Computed values

| Crystal | System | Theory | Remark | Result |
|---|---|---|---|---|
| amorphous SiO2 with 4.1×10¹⁴ OH/cm² | (1,3-cyclohexadiene)(methylcyclopentadienyl)iridium adsorbed on a full inhibitor layer of (dimethylamino)trimethylsilane (bound by SiMe3(NMe2) + H* → SiC3H9* + C2H7N; 2.8 per nm²), less one molecule per cell,, cell footprint 1.45 nm² | rev-vdW-DF2//r2SCAN+rVV10 | not checked against measurements; one patch of a glass that a learned potential made; the slab has a lower form | molecular adsorption energy, E(surface + molecule) − E(surface) − E(molecule) -0.63 eV |
| amorphous HfO2 with 6.7×10¹⁴ OH/cm² | reaction O-[C3H9Si]* + InCp → O-In* + [C3H9Si]C5H5 (InCp = (cyclopentadienyl)indium) at a full inhibitor layer of (dimethylamino)trimethylsilane (bound by SiMe3(NMe2) + H* → SiC3H9* + C2H7N; 2.5 per nm²), less one molecule per cell,, cell footprint 1.19 nm² | rev-vdW-DF2//r2SCAN+rVV10 | not checked against measurements; one patch of a glass that a learned potential made | transition-state energy relative to the separated reactants 1.96 eV; barrier height measured from the adsorbed state 2.57 eV; final-state energy with products adsorbed, relative to reactants at infinite separation 0.96 eV; ΔE_r for non-interacting reactants going to non-interacting products 1.42 eV |
| bare (100) face of TiN | reaction GaMe3 → C3H8Ga* + H* (by C-H scission, on the surface's metal atoms; GaMe3 = trimethylgallium) at a full inhibitor layer of aniline (bound by aniline → C6H6N* + ½ H2; 4.5 per nm²), supercell area 1.78 nm², p_gas = 10 Pa | transition-state theory on r2SCAN+rVV10 | not checked against measurements; from a constrained structure, not a true saddle; other bonds change too; with estimated vibrations | common logarithm of the rate coefficient for the reverse process (per second) at 250 °C 11.5 |
| bare W(110) | tetrakis(dimethylamido)hafnium adsorbed on a full inhibitor layer of butylsilane (bound by SiH3(nBu) → SiC4H11* + ½ H2; 4.7 per nm²), 1.48 nm² cell, gas at 10 Pa | transition-state theory on r2SCAN+rVV10 | not checked against measurements; with estimated vibrations | log10 of the equilibrium fractional coverage by the intact molecule at 250 °C, ignoring reactions -10.1 |
| (0001)-oriented Ru with a (2×2) superstructure of hcp-bound O (one O per four surface Ru atoms) | reaction HfCl4 → HfCl3* + Cl* at a full inhibitor layer of (dimethylamino)trimethylsilane (bound by SiMe3(NMe2) → SiC3H9* + C2H6N*; 1.1 per nm²), less one molecule per cell,, supercell area 1.76 nm², p_gas = 10 Pa | transition-state theory on rev-vdW-DF2//r2SCAN+rVV10 | not checked against measurements; with estimated vibrations | activation energy for reaction out of the adsorbed state from the Arrhenius equation at 250 °C 0.53 eV; common logarithm of the forward reaction rate coefficient (per second, from the adsorbed state) at 250 °C 8.0; common logarithm of the rate coefficient for the reverse process (per second) at 250 °C 10.3; base-10 logarithm of the per-site forward rate in s⁻¹ at 250 °C, assuming no reverse reaction 4.1 |